Task: estimate the PET-OMat-S (machine-learned potential) result for the neutral Mo_W defect (next to 5 S and 1 Te) in monoclinic WMoS3Te (No. 6) (24-atom cell, from the pure elements) (remark: doubtful: it includes the strain energy of another functional's geometry).
Answer: E_f -0.29 eV

Task: estimate the r2SCAN+rVV10 result for the neutral Ni_Pt defect (next to 6 Ni and 6 Pt) in monoclinic CoPt4Ni3 (No. 12) (24-atom cell, from the pure elements) (remark: doubtful: it includes the strain energy of another functional's geometry).
Answer: E_f 0.37 eV